Relaxed structures from a DFT study of one Ne atom in amorphous GeSe2

They can include metastable forms, forms that only their symmetry keeps from distorting, and reference structures, such as a clean host or a free molecule. Many lattices were held, and may come from another functional. Learned potentials proposed many of the starting structures, and made any amorphous part.

A cell of the film with one added Ne (34 Ge, 1 Ne and 68 Se atoms), relaxed in r2SCAN+rVV10:
103
Lattice="14.4688 0.1733 -0.3084 0.1747 14.6776 0.3222 -0.3135 0.3205 15.156" pbc="T T T"
Ge 10.136 3.677 0.082
Ge 1.447 3.225 0.363
Se 0.698 5.496 0.522
Se 4.083 7.546 0.589
Se 11.529 9.042 0.613
Ge 2.4 9.201 0.633
Se 6.3 12.482 0.574
Se 12.155 4.713 0.847
Ge 14.316 0.9 0.886
Ge 4.752 14.376 0.957
Ge 6.786 2.894 1.249
Se 8.156 9.934 1.573
Se 0.223 13.013 1.631
Se 10.269 13.088 1.587
Se 12.192 1.471 1.847
Se 9.059 2.81 1.998
Se 6.037 5.08 1.952
Se 5.601 1.146 2.272
Se 1.496 1.965 2.383
Ge 10.11 8.717 2.504
Se 1.336 9.507 2.733
Ge 5.586 11.97 2.758
Se 9.358 6.526 2.853
Se 3.669 13.298 2.894
Ge 11.518 5.538 2.968
Se 5.223 9.621 3.079
Ge 9.066 11.694 3.071
Se 13.256 7.124 3.228
Ge 11.554 14.221 3.242
Ge 3.16 9.646 4.228
Ge 6.094 4.605 4.285
Se 7.302 12.58 4.342
Se 10.38 10.152 4.365
Se 9.87 0.274 4.601
Se 13.107 13.045 4.591
Se 11.475 3.952 4.745
Se 7.264 2.605 4.827
Se 3.91 4.011 5.081
Se 2.558 11.577 5.472
Ge 13.238 7.579 5.571
Se 3.39 7.761 5.623
Se 14.247 9.723 5.577
Se 6.999 6.418 5.659
Ge 5.233 2.296 6.041
Se 4.604 14.758 6.232
Ge 11.646 13.862 6.307
Ge 10.551 5.315 6.478
Se 11.045 7.614 6.463
Ge 1.502 8.291 6.967
Se 8.254 5.198 7.169
Se 10.565 11.889 7.157
Se 0.298 6.267 7.327
Se 12.524 0.652 7.443
Ge 3.09 11.36 7.774
Ge 3.2 0.218 7.949
Se 5.471 11.55 7.909
Ge 10.417 1.843 8.044
Se 2.059 2.307 7.983
Se 5.936 2.779 8.242
Se 11.725 4.138 8.261
Se 1.699 13.214 8.344
Se 2.212 9.456 8.918
Se 3.722 5.831 9.004
Se 12.787 9.308 9.042
Ge 3.837 3.454 9.093
Ge 9.775 12.368 9.338
Se 8.087 14.037 9.627
Ge 5.985 12.864 9.825
Se 8.835 10.27 9.899
Se 9.775 6.977 10.229
Se 10.954 1.326 10.407
Se 4.474 14.589 10.368
Ge 11.068 5.02 10.517
Se 11.682 12.962 10.633
Ge 11.89 7.929 10.75
Ge 12.815 10.902 10.792
Se 7.725 3.568 10.912
Ne 0.646 0.636 11.025
Se 13.093 5.962 11.313
Se 3.664 3.16 11.44
Ge 3.712 5.532 11.382
Ge 9.962 3.073 11.568
Se 0.543 11.507 11.552
Se 5.757 11.694 11.877
Ge 7.957 10.89 12.021
Se 2.023 6.905 12.29
Se 11.833 9.54 12.485
Se 5.566 6.383 12.644
Ge 7.12 4.626 12.95
Se 7.935 8.914 13.332
Se 9.323 12.253 13.47
Se 10.426 2.262 13.738
Ge 0.491 11.293 13.897
Se 3.119 0.663 14.009
Se 14.13 2.334 13.952
Se 8.874 5.796 14.043
Se 6.414 2.704 14.1
Se 0.122 9.005 14.544
Se 13.272 12.947 14.487
Se 3.273 4.01 14.611
Ge 2.445 6.248 14.575
Ge 9.29 10.266 14.714
Se 2.671 11.589 14.745

A cell of the film with one added Ne (34 Ge, 1 Ne and 68 Se atoms), relaxed in r2SCAN+rVV10:
103
Lattice="14.4688 0.1733 -0.3084 0.1747 14.6776 0.3222 -0.3135 0.3205 15.156" pbc="T T T"
Ge 10.192 3.701 0.071
Ge 1.498 3.256 0.345
Se 0.756 5.53 0.492
Se 4.153 7.563 0.549
Se 11.599 8.991 0.604
Ge 2.471 9.218 0.612
Se 6.385 12.499 0.557
Se 12.22 4.718 0.837
Ge 14.374 0.926 0.861
Ge 4.834 14.389 0.954
Ge 6.842 2.928 1.257
Se 8.231 9.92 1.557
Se 0.337 13.047 1.614
Se 10.353 13.069 1.569
Se 12.232 1.465 1.8
Se 9.119 2.839 1.993
Se 6.079 5.102 1.969
Se 5.678 1.159 2.271
Se 1.534 2.003 2.371
Ge 10.177 8.697 2.497
Se 1.407 9.51 2.714
Ge 5.669 11.972 2.738
Se 9.422 6.511 2.868
Se 3.753 13.3 2.885
Ge 11.587 5.534 2.963
Se 5.295 9.624 3.051
Ge 9.147 11.68 3.054
Se 13.329 7.116 3.216
Ge 11.631 14.214 3.22
Ge 3.233 9.651 4.207
Ge 6.157 4.621 4.3
Se 10.46 10.141 4.348
Se 7.385 12.572 4.325
Se 9.946 0.249 4.586
Se 13.215 13.072 4.56
Se 11.553 3.949 4.74
Se 7.341 2.62 4.817
Se 3.981 4.01 5.103
Se 2.626 11.576 5.455
Ge 13.321 7.571 5.559
Se 3.474 7.77 5.608
Se 14.326 9.716 5.559
Se 7.067 6.428 5.679
Ge 5.317 2.29 6.036
Se 4.69 14.752 6.211
Ge 11.745 13.86 6.28
Ge 10.627 5.317 6.47
Se 11.132 7.614 6.46
Ge 1.582 8.288 6.952
Se 10.75 11.843 7.13
Se 8.334 5.198 7.171
Se 0.385 6.26 7.309
Se 12.588 0.661 7.432
Ge 3.165 11.347 7.755
Se 5.544 11.52 7.885
Ge 10.477 1.856 8.017
Se 2.145 2.295 7.975
Se 6.026 2.767 8.237
Ge 3.461 14.885 8.25
Se 11.801 4.139 8.25
Se 1.783 13.207 8.329
Se 2.281 9.451 8.906
Se 3.804 5.822 8.978
Se 12.883 9.314 9.039
Ge 3.925 3.446 9.082
Ge 9.862 12.353 9.266
Se 8.173 14.034 9.417
Ge 6.09 12.871 9.765
Se 8.922 10.266 9.867
Se 9.86 6.989 10.214
Se 4.579 14.584 10.335
Se 10.972 1.33 10.391
Ge 11.145 5.028 10.5
Se 11.72 12.968 10.618
Ge 11.979 7.931 10.739
Ge 12.881 10.918 10.783
Se 7.782 3.634 10.905
Se 13.175 5.96 11.296
Se 3.749 3.168 11.43
Ge 3.783 5.54 11.357
Ge 10.012 3.097 11.55
Se 0.601 11.549 11.541
Se 5.905 11.767 11.857
Ge 8.081 10.904 11.998
Se 2.084 6.907 12.253
Se 11.908 9.541 12.472
Se 5.618 6.422 12.624
Ne 7.568 14.853 12.704
Ge 7.183 4.678 12.951
Se 8.004 8.92 13.298
Se 9.464 12.223 13.472
Se 10.463 2.282 13.722
Se 14.19 2.362 13.929
Ge 0.559 11.315 13.885
Se 3.196 0.685 14.013
Se 8.941 5.837 14.048
Se 6.467 2.762 14.104
Ge 2.507 6.266 14.544
Se 0.197 9.022 14.517
Se 13.334 12.943 14.511
Se 3.328 4.025 14.597
Ge 9.373 10.233 14.703
Se 2.74 11.61 14.729

A cell of the film with one added Ne (34 Ge, 1 Ne and 68 Se atoms), relaxed in r2SCAN+rVV10:
103
Lattice="14.2692 0.4928 0.2556 0.4714 14.204 0.0246 0.2429 0.0458 15.202" pbc="T T T"
Se 12.271 1.98 0.227
Ge 5.17 4.412 0.285
Se 6.717 6.176 0.297
Se 2.984 5.273 0.421
Se 10.634 5.399 0.405
Ge 3.26 9.081 0.816
Se 5.505 10.188 0.784
Se 1.738 11.276 0.886
Se 9.361 11.564 0.92
Ge 3.516 13.12 0.946
Se 1.554 0.78 1.468
Se 12.192 9.247 1.68
Ge 10.589 13.472 1.684
Ge 7.957 2.557 1.827
Se 8.838 7.988 2.238
Se 5.564 3.006 2.279
Ge 10.103 9.97 2.493
Se 0.526 6.472 2.647
Se 8.23 0.403 2.713
Ge 4.975 10.688 2.98
Se 12.581 13.33 3.022
Se 8.811 4.332 3.168
Se 4.334 12.965 3.208
Se 3.263 9.107 3.352
Se 5.328 6.83 3.518
Ge 13.095 8.405 3.703
Ge 6.532 4.733 3.896
Ge 7.258 8.197 3.98
Se 3.095 4.549 4.303
Se 6.804 10.452 4.5
Ge 0.95 5.381 4.727
Se 10.025 10.892 4.669
Ge 12.234 11.675 4.726
Se 14.112 10.255 4.765
Se 11.065 1.43 5.046
Se 11.415 7.461 5.101
Se 0.968 13.675 5.321
Se 13.527 4.307 5.523
Se 6.245 3.466 5.899
Se 8.186 7.189 5.957
Se 10.213 3.151 6.438
Se 4.311 11.992 6.417
Ge 3.948 3.919 6.457
Se 4.505 8.187 6.546
Ge 12.823 6.303 6.638
Se 0.691 6.863 6.564
Ge 13.113 14.574 6.571
Se 2.423 2.149 6.755
Se 12.155 12.425 6.979
Ge 2.107 12.508 7.079
Se 5.521 0.656 7.525
Ge 6.705 8.261 7.454
Se 1.433 10.296 7.62
Ge 3.815 10.083 7.768
Se 7.299 10.528 7.948
Se 9.493 14.036 8.257
Ge 10.289 1.846 8.422
Se 4.036 5.343 8.361
Ge 3.424 1.019 8.569
Se 11.554 6.051 8.618
Se 12.615 1.377 8.67
Ge 12.693 9.986 8.782
Se 0.519 3.834 9.053
Se 2.245 13.628 9.181
Ge 7.083 0.645 9.306
Se 6.887 7.388 9.651
Se 10.404 9.879 9.72
Ge 2.691 4.207 9.975
Se 7.328 2.875 10.128
Ge 6.549 9.733 10.075
Se 4.214 10.221 10.098
Ge 13.284 5.883 10.28
Se 13.368 11.842 10.332
Se 9.67 2.986 10.394
Se 14.114 8.136 10.525
Se 3.725 2.158 10.626
Se 6.378 13.199 10.555
Ge 11.311 11.314 11.293
Ne 12.197 1.254 11.899
Se 2.857 5.621 11.871
Se 12.331 4.65 12.051
Se 10.061 13.206 12.059
Se 7.587 10.101 12.187
Se 8.847 5.772 12.271
Ge 7.811 12.493 12.316
Se 1.667 9.51 12.477
Se 10.13 7.742 12.76
Ge 13.811 9.012 12.778
Se 1.003 13.484 12.982
Se 4.34 11.381 13.107
Se 0.876 2.946 13.414
Se 11.852 10.181 13.393
Ge 2.98 3.986 13.632
Ge 11.85 6.347 13.648
Se 5.143 2.918 13.717
Ge 2.079 11.495 13.713
Ge 4.738 13.729 13.746
Se 13.933 7.246 14.335
Se 7.153 13.424 14.352
Ge 8.792 5.044 14.521
Ge 0.553 0.931 14.697
Se 8.474 2.682 14.675
Se 11.715 14.357 14.843

A cell of the film with one added Ne (34 Ge, 1 Ne and 68 Se atoms), relaxed in r2SCAN+rVV10:
103
Lattice="14.2692 0.4928 0.2556 0.4714 14.204 0.0246 0.2429 0.0458 15.202" pbc="T T T"
Ge 5.162 4.407 0.292
Se 6.713 6.171 0.302
Se 2.971 5.259 0.423
Se 10.63 5.387 0.406
Ge 3.256 9.075 0.821
Se 5.5 10.188 0.777
Se 1.733 11.27 0.876
Se 9.349 11.568 0.924
Ge 3.505 13.117 0.933
Se 1.519 0.761 1.441
Se 12.198 9.263 1.687
Ge 10.579 13.477 1.683
Ge 7.958 2.56 1.844
Ne 13.841 4.097 1.895
Se 8.842 7.993 2.233
Se 5.565 3.013 2.294
Ge 10.103 9.977 2.492
Se 8.225 0.404 2.722
Se 0.583 6.573 2.672
Ge 4.976 10.699 2.973
Se 12.57 13.352 3.024
Se 8.822 4.329 3.189
Se 4.329 12.977 3.194
Se 3.266 9.12 3.356
Se 5.331 6.837 3.517
Ge 13.111 8.457 3.718
Ge 6.538 4.744 3.904
Ge 7.26 8.206 3.972
Se 3.09 4.551 4.297
Se 6.807 10.462 4.491
Ge 0.956 5.416 4.722
Se 10.022 10.903 4.668
Ge 12.224 11.703 4.734
Se 14.122 10.312 4.765
Se 11.072 1.446 5.092
Se 11.434 7.511 5.119
Se 0.957 13.679 5.345
Se 13.513 4.342 5.47
Se 6.243 3.48 5.908
Se 8.196 7.196 5.945
Se 4.313 11.992 6.412
Se 10.233 3.163 6.494
Ge 3.942 3.928 6.455
Se 4.516 8.188 6.535
Ge 12.826 6.312 6.639
Se 0.695 6.862 6.586
Ge 13.11 14.57 6.615
Se 2.422 2.153 6.748
Se 12.134 12.427 6.995
Ge 2.111 12.505 7.087
Ge 6.714 8.259 7.448
Se 5.523 0.665 7.522
Se 1.442 10.291 7.626
Ge 3.825 10.079 7.762
Se 7.305 10.524 7.95
Se 9.485 14.038 8.255
Se 4.021 5.355 8.356
Ge 10.292 1.835 8.466
Ge 3.424 1.023 8.562
Se 11.555 6.04 8.615
Se 12.613 1.354 8.727
Ge 12.696 9.965 8.779
Se 0.518 3.819 9.055
Se 2.256 13.626 9.187
Ge 7.077 0.642 9.311
Se 6.893 7.379 9.643
Se 10.409 9.85 9.716
Ge 2.689 4.207 9.972
Ge 6.552 9.722 10.074
Se 4.217 10.21 10.094
Se 7.334 2.856 10.171
Ge 13.28 5.866 10.283
Se 13.369 11.817 10.333
Se 9.677 2.947 10.453
Se 14.112 8.117 10.53
Se 6.369 13.186 10.545
Se 3.736 2.164 10.616
Ge 11.307 11.294 11.286
Se 2.858 5.616 11.873
Se 10.057 13.192 12.035
Se 12.326 4.63 12.053
Se 7.584 10.093 12.188
Se 8.841 5.755 12.276
Ge 7.806 12.485 12.306
Se 1.666 9.49 12.481
Se 10.124 7.725 12.76
Ge 13.806 8.998 12.78
Se 0.952 13.455 12.957
Se 4.327 11.383 13.094
Se 0.882 2.929 13.378
Se 11.845 10.166 13.39
Ge 2.977 3.976 13.63
Ge 11.845 6.333 13.648
Se 5.141 2.91 13.727
Ge 2.065 11.487 13.702
Ge 4.732 13.727 13.737
Se 13.925 7.233 14.339
Se 7.148 13.422 14.339
Ge 8.785 5.034 14.527
Ge 0.529 0.915 14.659
Se 8.468 2.674 14.691
Se 11.692 14.325 14.821
Se 12.481 2.013 15.355

A cell of the film with one added Ne (34 Ge, 1 Ne and 68 Se atoms), relaxed in r2SCAN+rVV10:
103
Lattice="14.2692 0.4928 0.2556 0.4714 14.204 0.0246 0.2429 0.0458 15.202" pbc="T T T"
Ge 5.178 4.423 0.283
Se 6.728 6.185 0.292
Se 2.995 5.289 0.427
Se 10.637 5.405 0.401
Ge 3.227 9.082 0.799
Se 5.476 10.183 0.763
Se 1.72 11.29 0.871
Se 9.374 11.565 0.908
Ge 3.507 13.121 0.943
Se 1.548 0.787 1.462
Se 12.196 9.239 1.677
Ge 10.605 13.477 1.66
Ge 7.969 2.567 1.81
Se 8.841 7.984 2.217
Se 5.574 3.001 2.265
Ge 10.106 9.965 2.481
Se 8.242 0.409 2.673
Se 0.522 6.464 2.651
Ge 4.957 10.673 2.966
Se 12.579 13.338 3.026
Se 8.813 4.331 3.172
Se 4.323 12.952 3.205
Se 3.243 9.095 3.335
Se 5.323 6.811 3.503
Ge 13.095 8.402 3.704
Ge 6.53 4.722 3.892
Ge 7.253 8.176 3.954
Se 3.09 4.535 4.306
Se 6.794 10.426 4.474
Ge 0.948 5.376 4.731
Se 10.022 10.878 4.659
Ge 12.226 11.674 4.723
Se 14.107 10.256 4.764
Se 11.053 1.427 5.093
Se 11.415 7.46 5.103
Se 0.956 13.675 5.343
Ne 7.67 13.3 5.447
Se 13.525 4.303 5.535
Se 6.241 3.454 5.894
Se 8.183 7.179 5.936
Se 4.325 12.004 6.427
Se 10.22 3.148 6.493
Ge 3.945 3.909 6.461
Se 4.505 8.185 6.531
Ge 12.821 6.303 6.642
Se 0.69 6.864 6.563
Ge 13.105 14.557 6.608
Se 2.418 2.143 6.767
Se 12.134 12.409 6.982
Ge 2.116 12.51 7.088
Ge 6.708 8.257 7.435
Se 5.513 0.701 7.564
Se 1.441 10.296 7.616
Ge 3.822 10.08 7.757
Se 7.307 10.522 7.933
Se 9.493 14.033 8.295
Se 4.046 5.335 8.361
Ge 10.297 1.833 8.473
Ge 3.411 1.03 8.596
Se 11.551 6.057 8.623
Se 12.617 1.348 8.717
Ge 12.691 9.978 8.778
Se 0.523 3.843 9.052
Se 2.248 13.618 9.197
Ge 7.083 0.646 9.339
Se 6.898 7.379 9.63
Se 10.402 9.874 9.718
Ge 2.69 4.221 9.982
Ge 6.558 9.723 10.062
Se 4.222 10.202 10.087
Se 7.353 2.859 10.197
Ge 13.282 5.881 10.283
Se 13.365 11.835 10.326
Se 9.696 2.952 10.46
Se 14.113 8.135 10.526
Se 6.37 13.189 10.561
Se 3.703 2.17 10.652
Ge 11.31 11.309 11.291
Se 2.863 5.643 11.871
Se 12.337 4.643 12.056
Se 10.057 13.193 12.073
Se 7.584 10.088 12.181
Se 8.857 5.785 12.26
Ge 7.804 12.48 12.32
Se 1.665 9.525 12.469
Se 10.147 7.749 12.754
Ge 13.815 9.014 12.777
Se 0.979 13.509 12.964
Se 4.322 11.408 13.088
Se 0.88 2.974 13.42
Se 11.858 10.183 13.393
Ge 2.986 4.009 13.635
Ge 11.86 6.349 13.648
Se 5.147 2.936 13.712
Ge 2.061 11.518 13.698
Ge 4.736 13.745 13.751
Se 13.944 7.248 14.332
Se 7.148 13.418 14.353
Ge 8.799 5.055 14.507
Ge 0.554 0.949 14.685
Se 8.481 2.694 14.658
Se 11.733 14.365 14.82
Se 12.514 2.045 15.409

A cell of the film with one added Ne (34 Ge, 1 Ne and 68 Se atoms), relaxed in r2SCAN+rVV10:
103
Lattice="14.2692 0.4928 0.2556 0.4714 14.204 0.0246 0.2429 0.0458 15.202" pbc="T T T"
Ge 5.15 4.407 0.295
Se 6.701 6.171 0.307
Se 2.967 5.288 0.407
Se 10.6 5.401 0.401
Ge 3.638 9.279 0.617
Ne 0.767 8.607 0.679
Se 5.8 10.462 0.803
Se 1.941 11.359 0.878
Se 9.379 11.57 0.914
Ge 3.63 13.24 0.907
Se 1.586 0.845 1.409
Se 12.12 9.146 1.68
Ge 10.602 13.479 1.681
Ge 7.939 2.56 1.849
Se 8.784 7.998 2.247
Se 5.544 3.01 2.288
Ge 10.076 9.959 2.496
Se 8.231 0.394 2.711
Se 0.435 6.328 2.686
Ge 5.098 10.832 2.976
Se 12.603 13.328 3.01
Se 8.802 4.322 3.187
Se 3.432 9.159 3.192
Se 4.352 13.067 3.22
Se 5.259 6.919 3.465
Ge 13.051 8.33 3.707
Ge 6.51 4.786 3.896
Ge 7.207 8.236 3.979
Se 3.079 4.551 4.314
Se 6.838 10.493 4.567
Se 14.149 10.196 4.664
Se 10.063 10.884 4.668
Ge 12.285 11.643 4.693
Ge 0.914 5.305 4.779
Se 11.06 1.398 5.079
Se 11.385 7.463 5.171
Se 0.976 13.692 5.32
Se 13.484 4.247 5.6
Se 6.248 3.475 5.89
Se 8.125 7.163 5.926
Se 4.31 11.982 6.412
Se 10.223 3.117 6.478
Ge 3.956 3.902 6.451
Se 4.475 8.184 6.531
Se 0.664 6.824 6.587
Ge 13.119 14.535 6.588
Se 2.427 2.135 6.748
Ge 12.795 6.267 6.675
Se 12.22 12.36 6.957
Ge 2.107 12.508 7.067
Se 5.518 0.644 7.485
Ge 6.67 8.234 7.452
Se 1.42 10.293 7.575
Ge 3.796 10.073 7.76
Se 7.291 10.49 7.959
Se 9.497 13.992 8.211
Se 4.022 5.337 8.347
Ge 10.297 1.788 8.446
Ge 3.433 1.002 8.555
Se 12.615 1.304 8.708
Se 11.539 6.023 8.661
Ge 12.721 9.858 8.776
Se 0.526 3.787 9.068
Se 2.254 13.612 9.176
Ge 7.088 0.6 9.255
Se 6.853 7.349 9.645
Se 10.419 9.806 9.684
Ge 2.702 4.191 9.966
Se 7.335 2.801 10.143
Ge 6.534 9.695 10.079
Se 4.196 10.19 10.093
Ge 13.284 5.827 10.299
Se 13.405 11.735 10.301
Se 9.676 2.893 10.434
Se 14.127 8.089 10.538
Se 6.393 13.14 10.487
Se 3.752 2.145 10.608
Ge 11.333 11.248 11.25
Se 2.883 5.624 11.845
Se 12.295 4.569 12.039
Se 10.11 13.165 11.986
Se 7.597 10.086 12.178
Ge 7.851 12.481 12.244
Se 8.809 5.714 12.26
Se 1.684 9.478 12.552
Se 10.106 7.68 12.704
Ge 13.814 8.976 12.787
Se 0.972 13.476 12.956
Se 4.379 11.399 13.092
Se 0.881 2.957 13.36
Se 11.839 10.128 13.368
Ge 2.979 4.003 13.617
Ge 11.81 6.285 13.613
Se 5.136 2.927 13.713
Ge 2.112 11.528 13.698
Ge 4.8 13.774 13.667
Se 7.222 13.512 14.237
Se 13.901 7.155 14.283
Ge 8.761 5.026 14.525
Ge 0.56 0.95 14.65
Se 8.445 2.669 14.693
Se 11.718 14.356 14.828
Se 12.517 2.036 15.381

A cell of the film with one added Ne (34 Ge, 1 Ne and 68 Se atoms), relaxed in r2SCAN+rVV10:
103
Lattice="14.2692 0.4928 0.2556 0.4714 14.204 0.0246 0.2429 0.0458 15.202" pbc="T T T"
Ge 5.142 4.395 0.318
Se 2.96 5.271 0.44
Se 10.607 5.394 0.431
Se 6.695 6.157 0.355
Ge 3.235 9.086 0.811
Se 5.468 10.219 0.789
Se 1.697 11.27 0.893
Se 9.337 11.564 0.925
Ge 3.475 13.118 0.959
Se 1.498 0.77 1.478
Se 12.162 9.237 1.692
Ge 10.559 13.473 1.699
Ge 7.924 2.55 1.867
Se 8.799 7.99 2.237
Se 5.531 2.994 2.311
Ge 10.072 9.967 2.497
Se 8.2 0.391 2.738
Se 0.495 6.47 2.664
Ge 4.938 10.699 2.991
Se 12.549 13.33 3.04
Se 8.787 4.316 3.209
Se 4.264 12.962 3.233
Se 3.24 9.094 3.354
Se 5.274 6.849 3.514
Ge 13.062 8.401 3.718
Ge 6.5 4.749 3.917
Ge 7.213 8.205 3.972
Se 3.063 4.547 4.32
Se 6.771 10.46 4.501
Ge 0.918 5.377 4.743
Se 9.993 10.883 4.676
Ge 12.2 11.671 4.741
Se 14.08 10.252 4.777
Se 11.035 1.423 5.099
Se 11.384 7.461 5.121
Se 0.93 13.669 5.353
Se 13.492 4.304 5.534
Se 6.214 3.483 5.925
Se 8.15 7.188 5.941
Se 4.293 11.996 6.439
Se 10.195 3.143 6.498
Ge 3.916 3.923 6.477
Se 0.657 6.858 6.581
Se 4.487 8.187 6.557
Ge 13.08 14.553 6.618
Ge 12.79 6.296 6.656
Se 2.396 2.147 6.771
Se 12.109 12.404 6.999
Ge 2.085 12.505 7.101
Se 5.496 0.671 7.541
Ge 6.689 8.258 7.459
Se 1.415 10.291 7.636
Ge 3.797 10.081 7.779
Se 7.289 10.523 7.954
Se 9.46 14.024 8.276
Se 3.991 5.348 8.379
Ge 10.267 1.823 8.473
Ge 3.398 1.019 8.586
Se 11.521 6.045 8.636
Se 12.587 1.342 8.728
Ge 12.668 9.974 8.795
Se 0.482 3.822 9.065
Se 2.227 13.622 9.203
Ge 7.054 0.64 9.325
Se 6.88 7.381 9.655
Se 10.381 9.865 9.735
Ge 2.651 4.203 9.989
Ge 6.54 9.727 10.082
Se 4.201 10.205 10.109
Se 7.314 2.855 10.178
Ge 13.249 5.869 10.3
Se 13.343 11.828 10.345
Se 9.656 2.948 10.455
Se 14.087 8.12 10.543
Se 3.696 2.161 10.642
Se 6.347 13.191 10.564
Ge 11.283 11.307 11.304
Se 2.815 5.619 11.88
Se 12.299 4.636 12.075
Se 10.04 13.204 12.07
Se 7.576 10.108 12.194
Se 8.805 5.758 12.306
Ge 7.787 12.499 12.325
Se 1.627 9.52 12.473
Se 10.09 7.729 12.784
Ge 13.776 9.003 12.791
Ne 5.099 7.881 12.978
Se 0.934 13.481 12.988
Se 4.296 11.393 13.115
Se 0.855 2.951 13.424
Se 11.817 10.171 13.403
Ge 2.957 3.992 13.647
Se 5.123 2.929 13.727
Ge 11.816 6.339 13.67
Ge 2.031 11.5 13.719
Ge 4.702 13.736 13.758
Se 13.899 7.243 14.353
Se 7.119 13.432 14.357
Ge 8.761 5.034 14.557
Ge 0.512 0.934 14.698
Se 8.442 2.673 14.713
Se 11.684 14.354 14.854
Se 12.473 2.038 15.415

A cell of the film with one added Ne (34 Ge, 1 Ne and 68 Se atoms), relaxed in r2SCAN+rVV10:
103
Lattice="14.7423 -0.069 0.022 -0.0664 14.4732 -0.4924 0.0221 -0.4959 14.7514" pbc="T T T"
Se 14.598 9.929 -0.256
Se 4.915 13.545 -0.083
Ne 11.156 9.717 -0.045
Se 5.598 2.89 0.198
Se 2.622 5.579 0.34
Se 10.636 1.803 0.734
Se 6.288 6.334 0.652
Se 3.667 9.706 0.724
Ge 6.888 12.622 0.817
Se 2.32 1.708 1.085
Se 10.156 5.864 1.177
Ge 1.483 10.384 1.419
Ge 4.615 1.154 1.515
Ge 4.286 6.153 1.932
Ge 10.335 3.704 2.144
Ge 7.993 5.71 2.2
Se 6.318 10.801 2.248
Se 1.926 12.613 2.18
Se 8.337 13.824 2.265
Ge 3.455 8.347 2.67
Se 13.03 11.522 2.658
Se 8.139 3.521 3.086
Se 1.123 8.685 3.055
Se 9.897 10.335 3.283
Ge 14.651 13.077 3.349
Se 13.938 0.794 3.421
Se 12.262 3.742 3.533
Ge 8.051 11.786 3.49
Se 5.204 1.266 3.753
Se 4.705 4.779 3.796
Se 7.92 7.461 3.751
Se 11.836 7.646 4.374
Ge 11.426 11.74 4.382
Ge 2.979 0.527 4.533
Se 4.703 8.864 4.64
Se 10.714 14.01 4.7
Ge 11.865 5.418 5.164
Ge 4.834 6.586 5.356
Ge 14.682 1.112 5.689
Se 1.867 2.496 5.723
Se 0.214 13.319 5.669
Se 7.43 11.94 5.756
Ge 8.457 6.686 5.908
Se 3.856 13.738 5.929
Ge 8.874 13.741 6.226
Se 13.939 5.439 6.313
Se 7.625 1.259 6.377
Se 9.923 4.864 6.41
Ge 11.275 8.709 6.447
Se 12.137 10.922 6.502
Se 2.905 6.101 6.6
Se 8.97 8.77 6.881
Se 6.458 6.009 6.988
Se 12.968 1.737 7.223
Ge 5.552 0.533 7.5
Ge 13.741 3.825 8.005
Se 12.4 8.06 8.448
Se 9.867 13.438 8.386
Se 4.49 2.522 8.47
Ge 3.289 7.406 8.53
Se 1.127 8.324 8.569
Se 5.041 9.035 8.598
Se 6.1 13.479 8.672
Se 1.258 3.745 8.761
Se 2.598 11.97 9.177
Se 8.352 2.433 9.312
Se 8.982 6.163 9.648
Ge 11.354 6.314 9.676
Se 12.183 4.108 9.758
Ge 8.136 0.13 9.878
Se 3.832 5.972 10.348
Ge 4.017 10.407 10.264
Se 8.869 9.915 10.579
Ge 1.686 5.064 10.729
Se 0.228 0.022 10.771
Ge 4.403 2.299 10.835
Ge 0.928 8.623 10.896
Se 14.027 10.273 11.028
Ge 2.183 13.468 10.983
Ge 9.361 7.751 11.395
Se 5.593 11.749 11.427
Ge 7.993 2.612 11.63
Se 11.672 0.949 11.788
Se 5.93 3.782 11.914
Se 0.191 6.534 11.871
Se 11.619 7.241 11.871
Se 2.343 3.018 12.044
Se 2.948 9.172 11.988
Se 4.237 0.266 12.059
Se 8.032 0.314 12.257
Ge 7.231 10.294 12.256
Ge 13.714 0.295 12.801
Se 9.408 4.013 12.887
Se 6.217 8.259 12.877
Ge 14.707 11.306 13.044
Se 2.021 12.549 13.152
Ge 11.116 2.506 13.488
Se 8.302 7.346 13.451
Se 13.085 3.836 13.707
Se 13.057 12.882 13.664
Se 8.456 11.488 13.871
Se 14.347 1.998 14.421
Ge 3.349 2.905 14.492
